a-In–Ga–Zn–O with cation ratio In:Ga:Zn = 10:1:1, In atom (bonded to 5 O; 2.94 Å from the defect) at an O vacancy (charge +2; the missing O was bonded to 3 In and 1 Zn; nearest metals In at 2.0 Å, Zn at 2.2 Å, In at 2.2 Å, In at 2.9 Å and Zn at 3.1 Å) by r2SCAN (remark: not checked against measurements; a learned potential made the glass; includes a lasting rearrangement of the glass; without the cell's charged background, about 0.2 eV higher per unit of positive charge; with the core hole its sign may differ) => initial-state In 1s binding-energy shift (relative to its element's mean in the defect-free film) 0.62 eV, initial-state In 1s binding-energy shift (relative to the same atom without the defect) 0.26 eV
Mo2C (space group Pbcn), Na hopping between interstitial positions, a < c < b by r2SCAN => Bader charge of Na (at the transition state) 0.70 e, magnetic moment of Na (at the transition state) 0 μB, relaxation volume (at the transition state) 15.7 Å³, shortest Na-Mo distance (at the transition state) 2.24 Å, shortest Na-C distance (at the transition state) 2.46 Å